Simulation summary

| crystal | space group | case | functional | remark | result |
|---|---|---|---|---|---|
| TiVO4 | C2221 | - | HSE06 | - | calculated direct gap Eg^dir 2.21 eV; calculated density 4.05 g cm⁻³; decomposition energy (negative if stable) 29 meV/atom |
| CdGa2SiAs4 | I-42m | - | r²SCAN | - | K0 70 GPa |
| Ba3IrO5 | Immm | - | r²SCAN | the magnetic order is undecided | maximum atomic magnetic moment μ_max 0.25 μ_B; saturation magnetic polarisation Js 0.04 T; unsigned degree of spin polarisation at EF 16 %; ferromagnetic stabilization energy relative to the lowest competing magnetic order 0.0 meV per magnetic atom |
| CaYRuH6 | F-43m | - | r²SCAN | - | calculated density 4.33 g cm⁻³; decomposition energy (negative if stable) 43 meV/atom; E_coh 3.58 eV/atom; total density of states (TDOS) at EF 0.24 per eV per atom |
| NiGeO2 | P2_1/c | - | r2SCAN+U | - | total magnetic moment per atom 0.00 μB per atom |
| P2O3F4 | Cmcm | (100) surface | r2SCAN+rVV10 | - | specific surface energy 0.11 J m-2 |
| TbCoSn2 | P2_1/m | - | r²SCAN | - | E_f -0.40 eV/atom |
| Fe13Co2 | C2/m | (20-1) surface | r²SCAN | - | specific surface energy 2.74 J m-2 |
| PdCrO4 | Cmmm | - | r²SCAN | - | maximum atomic magnetic moment μ_max 1.56 μ_B; saturation magnetic polarisation Js 0.00 T; ferromagnetic stabilization energy relative to the lowest competing magnetic order -22 meV per magnetic atom |
| Ca3ZrSi2O9 | P2_1/c | (10-2) surface | r²SCAN | - | specific surface energy 0.91 J m-2 |
| erbium nickelate (ErNiO3) | Pnma | - | r2SCAN+DMFT at 600 K, paramagnetic | 4f moments left out | highest DMFT-calculated instantaneous local moment along the quantization axis 1.74 μ_B; max. long-lived local moment mz (DMFT, PM phase) 1.59 μ_B |
| Ta4NiGa | P4/nbm | - | r²SCAN | - | shear modulus 115 GPa; modulus of elasticity 291 GPa |
| ZrGe | Pnma | - | r²SCAN | - | shear modulus 75 GPa; modulus of elasticity 190 GPa |
| Li4SnSe4 | Pnma | (100) surface | r2SCAN+rVV10 | - | ionization potential 5.42 eV |
| monoclinic Cr3Te4 | - | - | r²SCAN | - | calculated density 6.31 g cm⁻³; decomposition energy (negative if stable) -14 meV/atom; E_coh 3.25 eV/atom; total density of states (TDOS) at EF 0.32 per eV per atom |
| La2Zr2O7 | Fd-3m | (211) surface | r²SCAN | - | specific surface energy 1.71 J m-2 |
| double perovskite calcium orthotellurate | - | - | r2SCAN+rVV10 | - | total magnetic moment per atom 0.00 μB per atom |
| CsBa2Cr2F11 | I4/mmm | (001) surface | r2SCAN+U | - | specific surface energy 0.47 J m-2 |
| Ca6N3ClF2 | P-3m1 | - | HSE06 | - | calculated direct gap Eg^dir 3.22 eV |
| selenium trioxide (SeO3) | Ama2 | - | diffusion Monte Carlo on cohesion (with LDA's fixed nodes) | - | DMC cohesive energy 2.99 eV/atom |
| Hf4GaN2 | Cmcm | (001) surface | r²SCAN | - | specific surface energy 2.13 J m-2 |
| MgZnTeSe | R3m | - | r2SCAN+rVV10 | - | total magnetic moment per atom 0.00 μB per atom |
| CaAu3Si | P4/nmm | (101) surface | r²SCAN | - | specific surface energy 0.83 J m-2 |
| LiMn4N4 | I4/m | - | r2SCAN+DMFT at 600 K, paramagnetic | - | highest DMFT-calculated instantaneous local moment along the quantization axis 2.59 μ_B; paramagnetic DMFT band gap 0.0 eV |